Formula & Space group & Case & Theory & Remark & Substitution energy [eV] \\
\hline
CsNaSe & P4/nmm & Cd replacing Na (CdNa), 1 in every 8 substituted & MS-B86bl & doubtful: it includes the strain energy of another functional's geometry & 2.01 \\
aluminum arsenate & Cmmm & F replacing O (FO) (next to 2 Al and 1 As), 1 in every 32 substituted & r²SCAN & - & 0.53 \\
RuPdAs & F-43m & Ge substituting for As, 1 in 16 & HSE06 & - & 0.16 \\
cubic boron arsenide & - & Bi replacing As (BiAs), 1 in every 27 substituted & PET-MAD-S 1.6 (machine-learned potential) & - & 2.51 \\
Ge8S3Se4Te & Cm & Br substituting for Se (site 2 of 4), 1 in 12 & HSE06 & doubtful: it includes the strain energy of another functional's geometry & 0.82 \\
hafnium disulfide & - & Cl replacing S (ClS) in a sheet, 1 in every 24 substituted & PBEsol & - & -0.33 \\
Sc$_4$In$_3$N$_7$ & Imm2 & Pb replacing In (PbIn) (site 3 of 3), 1 in every 6 substituted & PBEsol & - & 2.32 \\
Al$_4$Hf$_2$ZrC$_6$ & R$\bar{3}$m & Ga replacing Al (GaAl) (site 1 of 2), 1 in every 16 substituted & r²SCAN & - & 1.13 \\